When monoclinic TaMo3Se4S2Te2 (space group Cm, monoclinic) is calculated with rev-vdW-DF2 (remark: doubtful: it includes the strain energy of another functional's geometry), the formation energy referenced to the Cm phases of TaMo3Se6Te2 and TaMo3S6Te2 is 0.985 meV atom⁻¹.

We ran rev-vdW-DF2 on TaMo3Se2S4Te2 (space group Cm) (remark: doubtful: it includes the strain energy of another functional's geometry) and found that its formation energy referenced to the Cm phases of TaMo3Se6Te2 and TaMo3S6Te2 is -9.763 meV atom⁻¹.